DFT results

Calculations on an O atom (neighbours Ga at 1.80 Å (which has 4 O), Zn at 1.87 Å (4 O), In at 2.20 Å (6 O); 3.53 Å from the defect) at an O vacancy (charge 0; the missing O was bonded to 1 Ga and 2 Zn; nearest metals Zn at 1.8 Å, Zn at 2.4 Å, Ga at 3.5 Å, Zn at 3.6 Å and Zn at 3.6 Å) in InGaZnO4 in the amorphous phase with LAK ΔSCF on r2SCAN geometries (remark: not checked against measurements; a learned potential made the glass; it may ionize in a larger cell; includes a lasting rearrangement of the glass) yield a core-level O 1s binding-energy shift (relative to its element's mean in the defect-free film) of -0.38 eV.